Computed values

CsCdInP2 [C2/m], (100) surface, 6.8 Å film
functional: DFT (PBEsol)
electron affinity: 2.6 eV

V₂MnBr₆ [C2/m], two-dimensional (2D) nanosheet, 1L
functional: r²SCAN+rVV10
remark: not the ground state
largest spin moment on one atom: 4.621 μB